First-principles data

orthorhombic Ni₄Ca₂PAs₃ (C222, No. 21), Si incorporated on the As sublattice (SiAs) (4-fold site), site fraction 1/9 by vdW-DF2 → DOS within ~0.4 eV of EF 0.644 states/eV per atom
tetragonal ordered Ta₀.₈Nb₀.₂W (P4/mmm, No. 123), Sn incorporated on the Nb sublattice (SnNb), site fraction 1/4 by MGGAC → DOS within ~0.4 eV of EF 0.732 states/eV per atom
orthorhombic Cu₂Sr₃O₅ (Immm, No. 71), F incorporated on the O sublattice (FO) (site 2 of 3), site fraction 1/25 by PBEsol → DOS within ~0.4 eV of EF 0.196 states/eV per atom
rhombohedral WNbTa₂C₃ (R3m, No. 160), neutral Ta-on-W antisite defect (TaW), 28-atom simulation cell by HSE06 → DOS within ~0.4 eV of EF 0.280 states/eV per atom